Computed values

TlGeI3 (R3m) by HSE06 with spin-orbit coupling → Rashba parameter at the valence band maximum (HSE06) 0.44 eV Å, HSE06-calculated overall uniaxial share of spin polarisation at the conduction band edge 50 %, HSE06 lowest direct band gap minus fundamental band gap, both including spin–orbit coupling 0.02 eV, overall single-axis fraction of the VBM spin texture (HSE06) 50 %, valley splitting energy at the top of the valence band with the HSE06 hybrid functional 0.000 meV